Computed values

We ran HSE on an Y_Hf-F_O pair in monoclinic HfO2 (charge -1, spin 1/2, on the O site with 3 Hf at a mean 2.08 Å, about C1 symmetry, nucleus: Hf with 7 O at 2.05 to 2.24 Å, 3.37 Å from the atom with the most spin) (remark: hardly checked against measurements for such a metal; the orbital term is left out, and may be large; the isotropic part lacks core polarization) and found that its Hf-177 isotropic HFCC is 18.9 MHz and its ¹⁷⁷Hf anisotropic hyperfine parameter b (A∥ = a + 2b) is -0.95 MHz.
When Ga on Hf's site next to interstitial H in HfZrO4 (space group Pc) (polar orthorhombic phase, Hf and Zr in alternate (001) planes, charge +1, spin 1/2, about C1 symmetry, nucleus: Hf with 7 O at 2.02 to 2.23 Å, 2.02 Å from the atom with the most spin) is calculated with DD-PBE0 on HSE06 geometries (remark: a lower, rearranged state exists; the isotropic part lacks core polarization), the Hf-177 isotropic HFCC is -24.5 MHz and the ¹⁷⁷Hf anisotropic hyperfine parameter b (A∥ = a + 2b) is 0.60 MHz.